rev-vdW-DF2 predicts that WC-type tungsten mononitride ([0001]–[1-100] shear strain: +6.75%) has a density of states within about 0.2 eV of the Fermi energy of 0.545 states/eV per atom, a Fermi velocity averaged over the Fermi surface of 6.373 10⁵ m/s, an energy difference ΔE with respect to the unstrained lattice of 15.77 meV/atom and a stress in shear of 6.982 GPa. r2SCAN gives Ni5Cu2Au2 (Immm) a density of states within about 0.2 eV of the Fermi energy of 0.934 states/eV per atom, a spin polarisation near the Fermi level of -66.32 % and a largest single-site spin moment (m_max) of 0.592 μB. SCAN+rVV10 predicts that Co3Cu5 (P4/mmm) has a density of states within about 0.2 eV of the Fermi energy of 0.539 states/eV per atom, a spin polarisation near the Fermi level of -48.46 % and a largest single-site spin moment (m_max) of 1.888 μB. AM05 predicts that Pd2Ge (P63/mmc) has a density of states within about 0.2 eV of the Fermi energy of 0.503 states/eV per atom.